DFT results

Calculations on an O atom (bonded to 1 In, 1 Ga and 1 Zn; 2.86 Å from the defect) at interstitial H (charge -1; as H on metal; nearest metals Zn at 1.7 Å, Zn at 1.8 Å, In at 3.1 Å, In at 3.4 Å and Zn at 3.7 Å) in low-density amorphous InGaZnO₄ (5.24 g/cm³) with r2SCAN (remark: not checked against measurements; a learned potential made the glass; the structure isn't a minimum in HSE06; usually not the lowest form at this charge; includes a lasting rearrangement of the glass; without the cell's charged background, about 0.2 eV higher per unit of positive charge; with the core hole its sign may differ) yield a ΔEB(O 1s, initial state) with respect to the pristine-film O average of -0.36 eV and an O 1s binding energy shift without final-state effects, relative to the same atom in the absence of the defect of -0.19 eV.
With r2SCAN, we obtain for an O atom (bonded to 2 In and 1 Ga; 2.03 Å from the defect) at interstitial H (charge +1; as a hydroxyl; nearest metals In at 2.7 Å, In at 2.7 Å, In at 2.9 Å, Ga at 2.9 Å and In at 3.0 Å) in amorphous ternary oxide containing indium and gallium in a mole ratio of 1 to 1 (remark: not checked against measurements; a learned potential made the glass; without the cell's charged background, about 0.2 eV higher per unit of positive charge; with the core hole its sign may differ) a ΔEB(O 1s, initial state) with respect to the pristine-film O average of -0.24 eV and an O 1s binding energy shift without final-state effects, relative to the same atom in the absence of the defect of 0.20 eV.
Calculations on an O atom (bonded to 1 In and 3 Zn; 2.36 Å from the defect) at interstitial H (charge +1; as a hydroxyl; nearest metals Zn at 2.3 Å, Zn at 2.5 Å, In at 2.6 Å, Zn at 2.9 Å and In at 2.9 Å) in amorphous ternary oxide containing indium and zinc in a mole ratio of 1 to 1 with r2SCAN (remark: not checked against measurements; a learned potential made the glass; without the cell's charged background, about 0.2 eV higher per unit of positive charge; with the core hole its sign may differ) yield a ΔEB(O 1s, initial state) with respect to the pristine-film O average of 0.02 eV and an O 1s binding energy shift without final-state effects, relative to the same atom in the absence of the defect of 0.26 eV.
With r2SCAN, we obtain for an O atom (bonded to 2 Ga and 1 Zn; 2.47 Å from the defect) at an O vacancy holding one H (charge -1; as H on metal; the missing O was bonded to 2 In and 1 Ga; nearest metals Ga at 1.8 Å, In at 1.8 Å, In at 2.0 Å, Ga at 3.2 Å and Ga at 3.2 Å) in amorphous In-Ga-Zn oxide (In:Ga:Zn = 1:3:2) (remark: not checked against measurements; a learned potential made the glass; it may ionize in a larger cell; metals trap two of the electrons, and in HSE06 such forms are almost never as stable as charge +1; without the cell's charged background, about 0.2 eV higher per unit of positive charge; with the core hole its sign may differ) a ΔEB(O 1s, initial state) with respect to the pristine-film O average of 0.12 eV and an O 1s binding energy shift without final-state effects, relative to the same atom in the absence of the defect of -0.23 eV.